Simulation summary

Calculations on CsKBi4 in P-6m2 with r²SCAN yield a magnetic moment per atom of 0.00 μ_B/atom. Calculations on vanadium(IV) oxide in #129 with r2SCAN+U yield a magnetic moment per atom of 0.00 μ_B/atom.